Calculated properties

We ran PBEsol on E-phase TiNiSi(001) surface (film 7.0 angstroms in thickness) and found that its ⟨d_NN⟩ is 2.370 Å, its slab thickness d between the centres of the outermost atoms is 5.649 Å and its shortest interatomic distance is 2.252 Å.